[r2SCAN+D3(BJ)] Zr2TiVS8 (P-3m1), at 1 GPa: unit-cell edge length a = 3.507 Å, lattice parameter c = 22.45 Å, theoretical density = 3.734 g/cc, average nearest-neighbor distance = 2.476 Å, shortest S–neighbor distance in the first coordination shell = 2.411 Å, d_max from S to its first coordination shell = 2.527 Å
[DFT-PBEsol] SrMoS4 (I4_1/amd), +3% biaxial strain in the (001) plane: CBM effective mass = 0.56 m₀
[optPBE-vdW] ordered Cu2Zn0.5Hg0.5SnSe3Te (Cm): mean atomic volume = 26.6 Å^3/atom
[rev-vdW-DF2] Se (C2221): unit-cell edge length a = 5.385 Å, lattice parameter b = 8.929 Å, lattice parameter c = 4.698 Å, theoretical density = 4.644 g/cc, average nearest-neighbor distance = 2.307 Å, shortest Se–neighbor distance in the first coordination shell = 2.307 Å [experiment: Se (P3121): density 4.809 g/cm³ (299 K)]